Computed values

According to r2SCAN meta-GGA, MgMnSeTe (Pmm2, no. 25) (remark: not the ground state; without LO-TO splitting) has a highest zone-center phonon frequency of 272 cm⁻¹. At the r2SCAN+rVV10 level, STe2Y2 (R-3m, no. 166) (remark: without LO-TO splitting) shows a highest zone-center phonon frequency of 241 cm⁻¹.